DFT results

HSEsol gives a (010) slab of ordered Ga0.2Al0.8P0.8As0.2 [Cm] (5.8 Å thick film) a VBM depth below vacuum of 6.02 eV.
r²SCAN predicts that a 2D sheet of ordered PtS0.75Se1.25 (remark: doubtful) has a VBM depth below vacuum of 5.88 eV.
HSEsol gives the (001) surface of Cu2ZrSSeTe [C2/m] (7.0 Å film) a VBM depth below vacuum of 4.69 eV.
HSE predicts that a (110) slab of ordered Mg0.5Hg0.5S [Pmc2_1] (10.6 Å thick film) has a VBM depth below vacuum of 6.68 eV.
HSE predicts that a (10-10) slab of Ca1 Sn2 Te3 [P-3m1] (15.4 Å thick film) has a VBM depth below vacuum of 5.04 eV.
PBEsol+D3(BJ) gives a (100)-oriented slab of Al2 Ca1 Se4 (slab thickness of about 7 Å, indexed in the ordered cell, Se atoms nearest the surface replaced with Te) a VBM depth below vacuum of 5.88 eV.
r²SCAN gives a (001) slab of Ba2 Se3 [P-1] (19.5 Å thick film) a VBM depth below vacuum of 4.22 eV.
LDA predicts that the (001) surface of ScAgSe2 [P212121] (13.1 Å film) has a VBM depth below vacuum of 5.89 eV.
r²SCAN+D3(BJ)-ATM predicts that a (100) slab of Na2 O4 Rb1 Sb1 [I-42m] (14.9 Å thick film) has a VBM depth below vacuum of 6.63 eV.
HSE06+D3 gives a 2D sheet of Ga2 Mg2 S5 [P-3m1] (2 ML) a VBM depth below vacuum of 6.10 eV.
r²SCAN predicts that a (100) slab of orthorhombic lanthanum vanadium trioxide (11.0 Å thick film) (remark: not the ground state) has a VBM depth below vacuum of 3.30 eV.
HSE06+D3 gives a sheet of HfZrTi2S8 [C2/m] (2 layers) a VBM depth below vacuum of 6.64 eV.